| compound | symmetry | system | method | remark | result |
|---|---|---|---|---|---|
| gas-phase dissociation AsH2(NEt2) → AsH(NEt2) + H | - | - | B2GP-PLYP-D3(BJ)//ωB97X-D3(BJ) | not checked against measurements | bond dissociation energy D_0 2.71 eV |
| addition reaction MoO2F2 + SiH4 → MoH(O)(SiH3O)F2 in the gas phase | - | - | transition-state theory with Eckart tunneling on ωB97M-V//ωB97X-D3(BJ) | not checked against measurements; may be far slower at low pressure | log10 of the fraction of collisions leading to reaction at 100 °C (high-pressure limit) -14.7; log10 of the fraction of collisions leading to reaction at 200 °C (high-pressure limit) -12.5; log10 of the fraction of collisions leading to reaction at 300 °C (high-pressure limit) -11.0; log10 of the fraction of collisions leading to reaction at 400 °C (high-pressure limit) -9.9 |
| H/Si(001)-(2×1) (fully covered apart from the reacting sites) | - | band of the symmetric Si-H stretch of SiH3 bonded to Ge (one mode per cell) at the reacting site after the step SiH3CH3(g) → SiH3* + CH3* (at neighbouring atoms of two dimers in one row (bare Ge and bare Ge)), 2.4 nm² cell | r2SCAN+rVV10 | not checked against measurements; this method's intensities are noisy on Si and Ge, and weak ones by twofold or more; the product may have lower forms | IR intensity per cell with the field normal to the surface 27 km/mol |
| InNi2La2 | P4/mbm, No. 127 | r2SCAN structure | LAK | - | resistivity–mean free path product for transport along a, constant-λ approximation 17.9 ×10⁻¹⁶ Ω m²; c-axis ρ₀λ figure of merit in the constant-mean-free-path approximation 13.4 ×10⁻¹⁶ Ω m²; resistivity times electron mean free path (same λ for all states, from the directional mean of the conductivity) 16.1 ×10⁻¹⁶ Ω m² |
| HNEtMe adsorbed on bare Mo(110) | - | coverage 0.89 per nm², intact | rev-vdW-DF2 | the same calculation in r2SCAN+rVV10 missed its lab check | E_ads (negative for stable adsorption) -1.32 eV |
| InGaZnO4 | P2/m | S on O's site, Ga and Zn ordered in rows, charge 0, on the O site with 1 Ga at 1.94 Å and 3 In at 2.21 to 2.23 Å, atom: O with 2 Ga at 1.92 to 1.93 Å and 2 Zn at 2.03 Å, 4.2 Å from the defect | r2SCAN | - | ground-state q_Bader(O) -1.31 e; O Bader charge variation ΔQ with respect to the perfect lattice -0.01 e |
| bare β-Si3N4(0001) | - | reaction Si2Cl6 → SiCl3* + SiCl3* (dissociative adsorption; SiCl3 = trichlorosilyl), 1.50 nm² cell | r2SCAN+rVV10 | this method missed its lab check on barriers; other bonds change too | reverse barrier 3.43 eV |
| Ir(111)-(2×2) with 0.25 ML of O in fcc sites | - | O atom (bonded to H and C, and to Ir of the surface) of intact adsorbed hexafluoroacetylacetone (enol), coverage 0.98 per nm² | r2SCAN ΔSCF on r2SCAN+rVV10 geometries | not checked against measurements; a bond of the surface opens | core-level O 1s binding-energy shift (relative to O bonded to H and C in gaseous Hhfac, after adding the adsorbate-free surface's work function) -2.08 eV; initial-state part of the O 1s shift (relative to O bonded to H and C in gaseous Hhfac, after adding the adsorbate-free surface's work function) 0.71 eV; final-state (screening) part of the O 1s shift (relative to O bonded to H and C in gaseous Hhfac, after adding the adsorbate-free surface's work function) -2.79 eV |
| the gas-phase dissociative ionization e⁻ + SbH3 → SbH2 + H⁺ + 2 e⁻ | - | - | PBE0-D3(BJ)//ωB97X-D3(BJ) | not checked against measurements | thermochemical threshold E_th(0 K) 16.35 eV |
| scission of surface-bound CNC(CH2)NC into surface-bound CH2CNC and CN on Ru(0001) predosed with N to 3.9 atoms/nm² | - | 1.02 nm² cell | harmonic transition-state theory on optB88-vdW//rev-vdW-DF2 | the same calculation in rev-vdW-DF2 missed its lab check on clean surfaces' barriers; the layer rearranges into a higher form than its reference, and a lower one may exist; the search may have missed a lower arrangement of the layer | log10 of the forward rate constant in s⁻¹ at 200 °C 2.7; log10 of the forward rate constant in s⁻¹ at 300 °C 4.6; log10 of the forward rate constant in s⁻¹ at 400 °C 6.0; log10 of the reverse rate constant in s⁻¹ at 300 °C, per site at unit coverages 4.6 |
| polar o-phase of ZrO2 (Pca2₁) | - | (111) film at -1% biaxial strain, uniform polarization reversal through the tetragonal structure | r2SCAN | not checked against measurements | energy barrier for polarization reversal 39.2 meV per formula unit; spontaneous polarization P_s (half the switched charge along c) 54.1 μC/cm2 |
| hydroxylated α-Al2O3(0001) (15.3 bridging OH/nm²) | - | F atom (bonded to Nb; accepting an H bond from O; one of 5 alike) of intact adsorbed NbF5, coverage 0.73 per nm² | r2SCAN+rVV10 | a bond of the surface opens | F–Nb bond length 1.89 angstrom; H···acceptor distance of the hydrogen bond accepted from O 1.88 angstrom; height along the surface normal, measured from the adsorbate-free slab's topmost heavy atom 2.5 angstrom |
| beta-Ga2O3 (C2/m) containing 1.6×10²¹ chlorine atoms per cubic centimeter in place of 2.78% of its oxygen atoms | - | periodic array of neutral dopants, site beside 3 Ga (1 of them tetrahedral), at the undoped r2SCAN lattice, site symmetry m, no spin-orbit coupling | r2SCAN | the same calculation in HSE06 missed its lab check | computed band gap change of the undoped host at the same electron concentration in a jellium background -0.020 eV; upward shift of the absorption onset energy (pristine host, same electron density, uniform neutralising background) 1.356 eV; electron optical effective mass (undoped host, same electron concentration, jellium background) 0.483 m_0; unscreened plasma frequency of the undoped host with the same number of electrons in a jellium background 2.13 eV |
| amorphous TiO2 with 4.1 OH per 100 Å² of surface | - | reaction O-H* + HfCp(NMe2)3 → O-Hf(C5H5)(NMe2)2* + HNMe2 (HfCp(NMe2)3 = (cyclopentadienyl)tris(dimethylamido)hafnium), 1.46 nm² cell, gas at 10 Pa | transition-state theory on r2SCAN+rVV10 | this method missed its lab check on sticking probabilities; an upper limit; no saddle was found; one patch of a glass that a learned potential made | log10 of the reactive uptake coefficient at 250 °C 0.0 |
| amorphous SiO2 with 4.1 OH per 100 Å² of surface | - | MoO2Cl2 adsorbed on a full inhibitor layer of pivalic acid (bound by tBuCOOH + OH* → C5H9O2* + H2O; 2.8 per nm²), less one molecule per cell,, 1.45 nm² cell | r2SCAN+rVV10 | one patch of a glass that a learned potential made; the slab has a lower form | shortest Mo–O distance between the molecule and an inhibitor (Mo in the molecule, O in the inhibitor) 2.33 angstrom; Δz of the precursor's Mo from the undisturbed layer's top heavy atom, positive above it -3.7 angstrom; total Bader charge of the adsorbed molecule -0.05 e |
| cyclo[C(CH3)(SiH)CHCHCHCH] adsorbed on Si-terminated PtSi(011) (axes b < a < c) | - | - | optB88-vdW//rev-vdW-DF2 | the same calculation in rev-vdW-DF2 missed its lab check | E_form (ref. CH4(g), SiH4(g), H2(g)) 4.79 eV |
| T-phase (P42/nmc) HfO2 (112) film with 5 layers of metal ions and vacuum on both sides | - | indexed on a 3.6 × 3.6 × 5.2 Å cell, bare, held to its symmetry | one-shot HSE06 on r2SCAN+rVV10 orbitals and geometries | not checked against measurements; keeps its phase only while its symmetry is held; the k-mesh can miss a band edge | ionization energy averaged over both surfaces 6.23 eV; electron affinity averaged over both surfaces 1.34 eV; computed energy band gap (counting any surface states) 4.9 eV |
| amorphous In-Ga-Zn oxide (In:Ga:Zn = 1:2:1) | - | O atom (bonded to 2 In and 1 Ga; 3.74 Å from the defect) at an O vacancy (charge 0; the missing O was bonded to 1 In and 2 Ga; nearest metals Ga at 1.4 Å, In at 1.7 Å, Ga at 2.9 Å, Zn at 3.3 Å and Ga at 3.4 Å) | HSE06 on r2SCAN geometries | such values missed their lab check; a learned potential made the glass | C_Q (e²qQ/h) of ¹⁷O 7.32 MHz |
| the gas-phase reaction TiCp2(OtBu)2 → TiCp2(OH)(OtBu) + Me2C=CH2 | - | - | PBE0-D3(BJ) | not checked against measurements | enthalpy of activation at 298 K (one step) 228.9 kJ/mol; single-step entropy of activation, ΔS‡, at 298 K and 1 bar 9 J/(mol K) |
| clean TiN(100) surface | - | HfCl4 adsorbed on a full inhibitor layer of butylphosphonic acid (bound by BuPO3H2 → PC4H10O3* + ½ H2; 5.6 per nm²), less one molecule per cell,, 1.78 nm² cell | rev-vdW-DF2//r2SCAN+rVV10 | not checked against measurements | adsorption energy for molecular (undissociated) adsorption, negative if favorable -0.38 eV |
| acac adsorbed on Sc/Si-terminated ScSi(010) (axes c < a < b) | - | acac: acetylacetonate | rev-vdW-DF2 | the program warned about an electronic state | total net Bader charge summed over the adsorbate atoms -1.31 e; ΔWF on adsorption, 1.16 nm² per adsorbate 0.22 eV; maximum harmonic vibrational wavenumber of the adsorbate 3030 cm⁻¹ |
| W (110), bare | - | bis(diethylamino)silane adsorbed on a full inhibitor layer of butanethiol (bound by BuSH → C4H9* + S* + ½ H2; 2.7 per nm²), less one molecule per cell,, 1.48 nm² cell, gas at 10 Pa | transition-state theory on rev-vdW-DF2//r2SCAN+rVV10 | not checked against measurements; with estimated vibrations | log₁₀ of the equilibrium fractional surface coverage of the undissociated molecule at 250 °C, reactions excluded 0.0 |
| bare (0001)-oriented cobalt surface | - | reacted SiH2I2 (split into SiH (on Co), H (on Co) and 2 × I (on Co)), coverage 1.19 per nm² | r2SCAN on r2SCAN+rVV10 geometries | other products may be lower | work function after adsorption 4.33 eV |
| the Sc vacancy on Al/Sc-terminated L12 Al3Sc(211) | - | ideal cut, lowest-energy termination | r2SCAN | not checked against measurements | effective formation energy E_f,eff at T = 300 °C, referenced to the stoichiometric bulk 0.64 eV |